Computed values

H2O + Ga(OH)2(NH2)(H2O) → NH3 + Ga(OH)3(H2O) (in water), 1 M undissociated species in pure water, implicit solvent only
functional: ωB97M-V/SMD//B3LYP-D4
remark: checked against only a few measurements
Gibbs energy of reaction at 25 °C: 39.1 kJ/mol
electronic energy of reaction: 53.6 kJ/mol

amorphous InGaZnO4 (cooled at 270 K/ps), O atom (bonded to 1 In, 1 Ga and 1 Zn at 1.81 to 2.14 Å), defect-free, quenched sample 6
functional: HSE06 on r2SCAN geometries
remark: such values missed their lab check; a learned potential made the glass
quadrupole coupling C_Q of ¹⁷O: -4.22 MHz

acetylacetone (enol) adsorbed on α-cristobalite SiO2(101) with 2.4 OSiMe3 and 2.4 OH per nm², coverage 0.61 per nm², reacted: C6H11O2 (with CH3 from the surface, on Si), 1 O-H bond opened and 1 O-H bond formed
functional: r2SCAN+rVV10
remark: not checked against measurements; one of several forms of this termination; other products may be lower
reactive adsorption energy from the gas (negative if exothermic): -1.41 eV

hydrogenated amorphous SiCN with 39 atomic percent hydrogen (simulated as Si36N22C28H54), reaction Si-H + HCl → Si-Cl + H2 of one molecule with one Si-H bond, bond with the minimum transition-state energy among those sampled
functional: r2SCAN+rVV10
remark: barely checked against measurements; the glass is a bond-switching model; probably about 0.2 eV too low, to judge by coupled cluster on molecules
activation barrier (from the molecule's lowest state beside the bond): 0.27 eV

amorphous In-Ga-Zn-O (In:Ga:Zn = 4:2:3), O atom (bonded to 2 In and 1 Zn; 2.90 Å from the defect) at an O vacancy holding two H (charge +2; as one H on metal and a hydroxyl; the missing O was bonded to 1 In, 1 Ga and 2 Zn; nearest metals Ga at 1.8 Å, Zn at 2.1 Å, In at 2.5 Å, Zn at 2.9 Å and Zn at 3.5 Å)
functional: r2SCAN meta-GGA
remark: not checked against measurements; a learned potential made the glass; without the cell's charged background, about 0.2 eV higher per unit of positive charge; with the core hole its sign may differ
initial-state O 1s binding-energy shift (relative to its element's mean in the defect-free film): -0.12 eV
initial-state O 1s binding-energy shift (relative to the same atom without the defect): 0.23 eV

aluminum nitride [P6_3mc, #186], Al PKA, wurtzite structure, bonded to 4 N, 192-atom cell at 0 K, kicked along [-0.7 1 -0.3 0.12], 50° from pointing at a bonded neighbour, on a line that passes 0.8 Å from the Al atom 3.0 Å ahead, one trajectory after a recoil of 39.1 eV
functional: PBEsol on r2SCAN geometries
remark: not checked against measurements
energy stored in the relaxed damage: 11.10 eV

first-order saddle point along the gas-phase abstraction path from HfCl4 + SiCl3 to HfCl3 + SiCl4, doublet-state reaction
functional: ωB97X-D3(BJ)
Hf-Cl distance (breaking bond): 2.53 Å
Hf-Cl Mayer bond order (breaking bond): 0.59
Si-Cl distance (forming bond): 2.36 Å
Si-Cl Mayer bond order (forming bond): 0.64

H + Se system (two neutral atoms in free space), lowest electronic state found, head-on collision, vs. center-of-mass energy
functional: scalar-relativistic Hartree-Fock
remark: not checked against measurements
distance of closest approach (at 1 eV): 1.079 Å
distance of closest approach (at 3 eV): 1.010 Å
distance of closest approach (at 10 eV): 0.870 Å
distance of closest approach (at 30 eV): 0.690 Å
distance of closest approach (at 100 eV): 0.4646 Å
distance of closest approach (at 300 eV): 0.2952 Å

HfO2/SiO2 on Si(001) (model 2), O atom (bonded to 1 Si at 1.64 Å and 2 Hf at 2.23 to 2.28 Å; 0.7 Å into the amorphous HfO2 from the SiO2/HfO2 interface nearest the channel's lower face) in a stack
functional: HSE06 ΔSCF
remark: atoms' shifts narrowly missed their lab check; one small model of the interface; includes this model's interface dipole
core-level O 1s binding-energy shift (relative to the mean line inside the amorphous SiO2 on the channel's upper face): -1.36 eV

β-Si3N4(0001) terminated with 6.0 NH2 and 6.0 NH groups per nm², reaction N-Ta(NtBu)(NEt2)2* + NH3 → N-Ta(NtBu)(NH2)(NEt2)* + HNEt2 (co-reactant's ligand exchange; following N-H* + Ta(NtBu)(NEt2)3 → N-Ta(NtBu)(NEt2)2* + HNEt2; the grafted Ta is bonded to one NH of the surface), lateral cell area of 1.50 nm²
functional: r2SCAN+rVV10
remark: this method missed its lab check on barriers
activation barrier (from the adsorbed state): 1.04 eV
transition-state energy (relative to the separated reactants): 0.46 eV
reverse barrier (from the adsorbed products): 0.38 eV
overall barrier (largest rise from any state to a later one, desorption included): 1.04 eV

a shorted capacitor of polar (Pca21) ZrO2 (111) between W(111) electrodes, 6 cation planes thick, bcc W strained to fit the film, abrupt single-domain model, polarization counted from cubic fluorite
functional: r2SCAN+rVV10
remark: not checked against measurements
lower principal strain of the electrode to fit the film (positive if tensile): -7.2 %
higher principal strain of the electrode to fit the film (positive if tensile): -4.7 %

an isolated pair of neutral Mn and Y atoms, lowest electronic state found, relative to the separate atoms
functional: scalar-relativistic ωB97M-V
remark: not checked against measurements
interaction energy (0.6 Å apart): 906.3 eV
interaction energy (0.7 Å apart): 528.9 eV
interaction energy (0.8 Å apart): 301.3 eV
interaction energy (0.9 Å apart): 174.4 eV
interaction energy (1 Å apart): 103.8 eV
interaction energy (1.1 Å apart): 63.06 eV

NCHO* → NCO* + H* on Cu(111)
functional: r2SCAN+rVV10//rev-vdW-DF2
remark: not checked against measurements
reaction energy (each species adsorbed separately): -0.52 eV

amorphous HfO2 with 6.7 OH per nm², MoCl5 adsorbed on a full inhibitor layer of (dimethylamino)trimethylsilane (bound by SiMe3(NMe2) + H* → SiC3H9* + C2H7N; 2.5 per nm²), less one molecule per cell,, 1.19 nm² cell
functional: r2SCAN+rVV10
remark: not checked against measurements; includes a rearrangement of the surface; one patch of a glass that a learned potential made
molecular adsorption energy (negative if bound): -2.24 eV

(0001) surface of ruthenium with every fcc hollow occupied by one hydrogen atom, C atom (in C6H18N3Sn; bonded to 3 H and N; one of 6 alike) of reacted Sn(NMe2)4 (split into C6H18N3Sn (on Ru) and C2H7N (with H from the slab, with no bond to the surface)), areal coverage of 0.99 per square nanometer
functional: r2SCAN on r2SCAN+rVV10 geometries
remark: other products may be lower; the hole is probably overscreened in this small cell; a charge-transfer final state, so the main line may lie higher
Bader charge of C (with the core hole, counting its charge): -0.74 e
adsorbate's gain of Bader electrons with the core hole (which overstates the charge transfer): 0.61

Cl atom loss from gaseous AlCl2(NH2) to form AlCl(NH2)
functional: ωB97M-V//ωB97X-D3(BJ)
remark: not checked against measurements
bond dissociation energy at 0 K: 5.18 eV